Computed values

Within r2SCAN, Mg at an interstitial site in baddeleyite (ZrO2) is found to have a nearest-neighbour Mg–O distance, charge state +1 of 1.93 angstrom.
Within HSE06, Mg on Al's site in YAG (Y3Al5O12) (Ia-3d) (on the 16a site with 6 O neighbours at a mean 1.92 Å) is found to have a nearest-neighbour Mg–O distance, charge state +1 of 1.93 angstrom and a magnitude of the Mg displacement from its lattice site for defect charge +1 of 0.26 angstrom.
Substitutional Mg on the Zr site in HfZrO4 (#2) (chemically ordered alloy) was studied in HSE06, where its nearest-neighbour Mg–O distance, charge state +2 equals 1.98 angstrom, its magnitude of the Mg displacement from its lattice site for defect charge +2 equals 0.37 angstrom, its nearest-neighbour Mg–O distance, charge state +1 equals 1.99 angstrom, its magnitude of the Mg displacement from its lattice site for defect charge +1 equals 0.34 angstrom, its nearest-neighbour Mg–O distance, charge state 0 equals 2.05 angstrom and its magnitude of the Mg displacement from its lattice site for defect charge 0 equals 0.24 angstrom.